monoclinic Rb$_3$LuF$_6$ (C2/m, no. 12), substitutional oxygen impurity at the fluorine site (O$_{F}$) (3-fold site), 1 in 18 by DFT (PBEsol) => net spin moment of the cell 1 μB, largest spin moment on one atom 0.845 μB
rhombohedral CuGaSi$_2$O$_6$ (R3, no. 146), neutral copper-on-gallium antisite defect (Cu$_{Ga}$), 40-atom cell by r2SCAN meta-GGA => net spin moment of the cell 2 μB, largest spin moment on one atom 0.392 μB
ZrMo2O8 (C2/c), Ta substituting for Mo, 1 in 8 by r²SCAN+rVV10 => net spin moment of the cell 1 μB, largest spin moment on one atom 0.687 μB
rhombohedral ZnIn$_2$SnO$_6$ (R3, no. 146), substitutional bismuth impurity at the tin site (Bi$_{Sn}$), 1 in 7 by DFT (PBEsol) (remark: doubtful: the moment doesn't fit the electron count, so bands are partly filled on this k-mesh) => net spin moment of the cell 0.750 μB, largest spin moment on one atom 0.110 μB